Computed values

compound  symmetry  case  functional  average nearest-neighbor distance [Å]  extent of the slab's atomic coordinates along the surface normal [Å]  closest atom–atom distance [Å]
Ni  -  (001) surface, thickness t = 12.1 Å  PBEsol  2.424  10.30  2.406
Nb₅Ru₃  P4/mmm, no. 123  (110) surface, thickness t = 4.5 Å  r²SCAN  2.539  2.191  2.522
Hf₂Au₃  P4/nmm, no. 129  (101) surface, thickness t = 10.2 Å  r²SCAN  2.788  9.441  2.700
Zr₆FeCo₅  Cmmm, no. 65  (010) surface, thickness t = 13.3 Å  r²SCAN  2.695  11.39  2.570
Pt3Cu2  P4/m  (110) surface, 4.3 Å film  r²SCAN  2.553  3.336  2.509
CeCuOS  P4/nmm, no. 129  (100) surface, thickness t = 5.8 Å  PBEsol  2.235  4.038  2.201
Au6Cu5  Immm  (001) surface, 17.8 Å film  r²SCAN  2.624  16.50  2.582
MgV₂O₆  C2/c, no. 15  (001) surface, thickness t = 8.1 Å  r²SCAN  1.701  8.322  1.576